Computed values

Ba$_{2}$CaIr [Immm] was studied in r²SCAN+rVV10, where its shear modulus equals 10.4 GPa, its Young's modulus equals 25.8 GPa, its Poisson ratio equals 0.24, its density equals 4.99 g/cm³, its hydrostatic bulk modulus equals 13.7 GPa and its universal anisotropy index equals 1.7. C$_{22}$H$_{30}$CuN$_{4}$O$_{14}$S$_{2}$ [P$\bar{1}$] was studied in r²SCAN+rVV10 shifted to the HSE06 gap, where its refractive index at long wavelengths equals 1.67, its electronic permittivity equals 2.78, its refractive index at 589 nm equals 1.69, its birefringence at long wavelengths equals 0.164, its birefringence at 589 nm equals 0.174 and its Abbe number equals 41. AsLa$_{2}$P$_{3}$Pt$_{4}$ [P$\bar{4}$m2] was studied in DFT-r2SCAN, where its colour CIELAB (L*) equals 72, its colour CIELAB (a*) equals 1, its colour CIELAB (b*) equals 0.00 and its colour CIELAB (C*) equals 1. Cs$_{4}$GePbZn$_{2}$ [Amm2] was studied in r²SCAN shifted to the HSE06 gap, where its refractive index at 589 nm (along a) equals 3.41, its refractive index at 589 nm (along b) equals 2.84 and its refractive index at 589 nm (along c) equals 3.55.